monoclinic (P21/c) ZrO2 with Ga on 12.5% of cation sites and F on 6.25% of anion sites, σ = 0, single SQS configuration, Zr28Ga4O60F4 by r2SCAN+rVV10 → effective coordination number of gallium 5.0, mean interatomic distance from Ga to its bonded neighbors 1.974 Å, effective coordination number of zirconium 6.5, mean interatomic distance from Zr to its bonded neighbors 2.130 Å, effective coordination number of oxygen 3.3, mean interatomic distance from O to its bonded neighbors 2.111 Å
ZrO2 (polar orthorhombic Pca2₁) doped with Ga on 6.25% of the cation sublattice and charge-balanced by vacancies on 1.56% of O sites, (111) film, -1% epitaxial strain, one Zr30Ga2O63 SQS supercell by r2SCAN+rVV10 (remark: the polar phase is strongly distorted) → effective coordination number of gallium 4.3, mean interatomic distance from Ga to its bonded neighbors 1.908 Å, effective coordination number of zirconium 6.5, mean interatomic distance from Zr to its bonded neighbors 2.133 Å, effective coordination number of oxygen 3.2, mean interatomic distance from O to its bonded neighbors 2.119 Å
Hf0.5Zr0.5O2 in the tetragonal P42/nmc phase with 3.12% gallium and 3.12% tantalum substitution on the cation sublattice, σ = 0, single SQS configuration, Hf15Zr15GaTaO64 by r2SCAN+rVV10 → effective coordination number of gallium 4.0, mean interatomic distance from Ga to its bonded neighbors 1.891 Å, effective coordination number of hafnium 6.5, mean interatomic distance from Hf to its bonded neighbors 2.130 Å, effective coordination number of zirconium 6.5, mean interatomic distance from Zr to its bonded neighbors 2.144 Å
Hf0.5Zr0.5O2 (polar orthorhombic Pca2₁) doped with Ga on 6.25% of the cation sublattice and charge-balanced by vacancies on 1.56% of O sites, (111) film, +2% epitaxial strain, one Hf15Zr15Ga2O63 SQS supercell by r2SCAN+rVV10 → effective coordination number of gallium 5.1, mean interatomic distance from Ga to its bonded neighbors 1.980 Å, effective coordination number of hafnium 6.5, mean interatomic distance from Hf to its bonded neighbors 2.132 Å, effective coordination number of zirconium 6.4, mean interatomic distance from Zr to its bonded neighbors 2.142 Å
calcium- and hafnium-codoped wurtzite GaN, with 16.7% and 16.7% of cation sites occupied, respectively, (0001) film, -2% epitaxial strain, one Ga32Ca8Hf8N48 SQS supercell by r2SCAN+rVV10 → effective coordination number of gallium 3.9, mean interatomic distance from Ga to its bonded neighbors 1.949 Å, effective coordination number of calcium 4.0, mean interatomic distance from Ca to its bonded neighbors 2.269 Å, effective coordination number of hafnium 4.0, mean interatomic distance from Hf to its bonded neighbors 2.037 Å
Ge-doped layered hexagonal GaN with charge-compensating cation vacancies (Ge on 6.25%, vacancies on 2.08% of cation sites), layers held flat, σ = 0, single SQS configuration, Ga44Ge3N48 by r2SCAN+rVV10 → effective coordination number of gallium 3.5, mean interatomic distance from Ga to its bonded neighbors 1.932 Å, effective coordination number of germanium 3.8, mean interatomic distance from Ge to its bonded neighbors 1.878 Å, effective coordination number of nitrogen 3.5, mean interatomic distance from N to its bonded neighbors 1.929 Å
cubic zinc-blende Al0.75Sc0.25N with 33.3% of the cations substituted by Ga, σ = 0, single SQS configuration, Al20Ga16Sc12N48 by r2SCAN+rVV10 → effective coordination number of gallium 4.0, mean interatomic distance from Ga to its bonded neighbors 1.957 Å, effective coordination number of scandium 4.0, mean interatomic distance from Sc to its bonded neighbors 2.066 Å, effective coordination number of aluminum 4.0, mean interatomic distance from Al to its bonded neighbors 1.908 Å
strontium- and titanium-codoped wurtzite GaN, with 8.33% and 8.33% of cation sites occupied, respectively, σ = 0, single SQS configuration, Ga40Sr4Ti4N48 by r2SCAN+rVV10 → effective coordination number of gallium 3.9, mean interatomic distance from Ga to its bonded neighbors 1.952 Å, effective coordination number of strontium 4.0, mean interatomic distance from Sr to its bonded neighbors 2.384 Å, effective coordination number of titanium 4.0, mean interatomic distance from Ti to its bonded neighbors 1.951 Å
anatase TiO2 with 1 Ga for Ti and 1 interstitial H in 16 formula units, lowest arrangement found, stress-free, space group P1 by r2SCAN+rVV10 (remark: not checked against measurements) → Ga effective coordination number 5.9, largest deviation of Ga from its ideal lattice site 0.04 Å, largest deviation of O from its ideal lattice site 0.35 Å, ⟨H–X⟩ bond length 0.977 Å, shortest H–X bond (X = any bonded atom) 0.977 Å, H effective coordination number 1
layered hexagonal (held flat) GaN with Y on 8.33% of the cation sites, clamped to the wurtzite phase's (0001) plane at -1% biaxial strain, one quasi-random Ga44Y4N48 cell by r2SCAN+rVV10 → effective coordination number of gallium 3.1, mean interatomic distance from Ga to its bonded neighbors 1.844 Å, effective coordination number of yttrium 4.2, mean interatomic distance from Y to its bonded neighbors 2.182 Å, effective coordination number of nitrogen 2.9, mean interatomic distance from N to its bonded neighbors 1.847 Å
layered hexagonal (held flat) Ga0.75Sc0.25N with In on 12.5% of the cation sites, stress-free, one quasi-random Ga30Sc12In6N48 cell by r2SCAN+rVV10 → effective coordination number of gallium 3.8, mean interatomic distance from Ga to its bonded neighbors 1.984 Å, effective coordination number of indium 4.6, mean interatomic distance from In to its bonded neighbors 2.177 Å, effective coordination number of scandium 4.6, mean interatomic distance from Sc to its bonded neighbors 2.128 Å
planar-constrained hexagonal h-GaN with 16.7% of the cations replaced by Gd, Ga40Gd8N48 SQS supercell, one configuration, coherent with wurtzite (0001) at -3% biaxial strain by r2SCAN+rVV10 → effective coordination number of gallium 3.2, mean interatomic distance from Ga to its bonded neighbors 1.870 Å, effective coordination number of gadolinium 4.0, mean interatomic distance from Gd to its bonded neighbors 2.251 Å, effective coordination number of nitrogen 2.9, mean interatomic distance from N to its bonded neighbors 1.887 Å
(Zn, Nb) co-doped layered hexagonal GaN with 4.17% Zn and 2.08% Nb on the cation sites, layers held flat, σ = 0, single SQS configuration, Ga45Zn2NbN48 by r2SCAN+rVV10 → effective coordination number of gallium 3.5, mean interatomic distance from Ga to its bonded neighbors 1.936 Å, effective coordination number of zinc 3.2, mean interatomic distance from Zn to its bonded neighbors 1.979 Å, effective coordination number of niobium 3.9, mean interatomic distance from Nb to its bonded neighbors 1.965 Å
cubic zinc-blende GaN with 33.3% of the cations substituted by Sc, σ = 0, single SQS configuration, Ga32Sc16N48 by r2SCAN+rVV10 → effective coordination number of gallium 4.0, mean interatomic distance from Ga to its bonded neighbors 1.962 Å, effective coordination number of scandium 4.0, mean interatomic distance from Sc to its bonded neighbors 2.074 Å, effective coordination number of nitrogen 3.9, mean interatomic distance from N to its bonded neighbors 1.992 Å
Hf0.75Zr0.25O2 (polar orthorhombic Pca2₁) doped with Ga on 6.25% of the cation sublattice and charge-balanced by vacancies on 1.56% of O sites, σ = 0, single SQS configuration, Hf23Zr7Ga2O63 by r2SCAN+rVV10 → effective coordination number of gallium 5.0, mean interatomic distance from Ga to its bonded neighbors 1.966 Å, effective coordination number of hafnium 6.6, mean interatomic distance from Hf to its bonded neighbors 2.126 Å, effective coordination number of zirconium 6.6, mean interatomic distance from Zr to its bonded neighbors 2.134 Å
Mg-substituted wurtzite GaN, 6.25% on cation sites, with 2.08% of N sites vacant to compensate, σ = 0, single SQS configuration, Ga45Mg3N47 by r2SCAN+rVV10 → effective coordination number of gallium 3.9, mean interatomic distance from Ga to its bonded neighbors 1.941 Å, effective coordination number of magnesium 3.6, mean interatomic distance from Mg to its bonded neighbors 2.019 Å, effective coordination number of nitrogen 4.0, mean interatomic distance from N to its bonded neighbors 1.945 Å